Simulation summary

Formula & Space group & Functional & Remark & Computed band gap [eV] \\
\hline
Am2 Fr2 O7 Ra1 & I4/mmm, No. 139 & HSE06 & - & 2.73 \\
CoTi4Se8 & C2/m & HSE06 & - & 0.00 \\
CsSr2NpO5 & Immm & HSE06 & - & 3.29 \\
Mg30CdZnO32 & P4/mmm & HSE06 & - & 5.73 \\
O11 P2 W2 & P21/m, No. 11 & HSE06 & - & 3.83 \\
B1 H8 N1 & Pma2, No. 28 & HSE06 & - & 6.96 \\
Na5U2Cl12 & P-1 & HSE06 & - & 0.15 \\
Cr1 Cs1 Se3 & P-1, No. 2 & r2SCAN+rVV10 & - & 0.39 \\
F8 Gd1 Na2 Sr1 & I-4m2, No. 119 & HSE06 & - & 0.00 \\
Al1 Er1 O6 Te1 & P-31c, No. 163 & HSE06 & 4f levels left out & 5.57 \\
Fr2AsBr5 & I4mm & r2SCAN+rVV10 & - & 2.77 \\
C12H6Cl4 & C2/c, No. 15 & r2SCAN+rVV10 & - & 3.22 \\
Ca1 In2 Sn1 Te4 & P2/m, No. 10 & HSE06 & - & 0.00 \\
Cd1 F6 Li2 Mn1 & R3, No. 146 & HSE06 & - & 4.16 \\
ordered Sr0.5Ca0.5MgBi2 & I4mm, No. 107 & r2SCAN+rVV10 & - & 0.00 \\
C10H20O7 & P-1, No. 2 & r2SCAN+rVV10 & - & 5.63 \\
CeGdH2Br4 & P-6m2 & r2SCAN+rVV10 & - & 0.79 \\
HfRhZn2 & Pmmn & r2SCAN & - & 0.00 \\
Nb1 Rh2 Ti5 & I4/mmm, No. 139 & r2SCAN & - & 0.00 \\
barium magnesium rhenium oxide & Fm-3m, No. 225 & HSE06 & - & 1.16 \\
Cu2 Ga1 Sc6 & Immm, No. 71 & r2SCAN & - & 0.00 \\
strontium lutetium oxide & Pnma, No. 62 & r2SCAN & - & 4.07 \\
kononovite (NaMg(SO4)F) & - & HSE06 & - & 7.88 \\
Ag2In2SeS3 & C2 & HSE06 & - & 1.35 \\
Au3 Fr1 P2 Rb2 & R-3m, No. 166 & HSE06 & - & 1.77 \\
Cl6 Cs2 I1 Ni1 & I4/mmm, No. 139 & HSE06 & - & 0.12 \\
Na4 O8 Sc3 Tc1 & R-3m, No. 166 & HSE06 & - & 1.83 \\
Ni2 O6 Pd1 Ti1 & R3, No. 146 & HSE06 & - & 2.13 \\
RbPtP & P-6m2 & HSE06 & - & 0.00 \\
Ag1 K1 S1 & Pnma, No. 62 & HSE06 & - & 3.24 \\
As1 Br1 Ca1 Yb1 & R3m, No. 160 & HSE06 & - & 1.36 \\
C11H10Cl2N2O4 & P-1, No. 2 & r2SCAN+rVV10 & - & 2.52 \\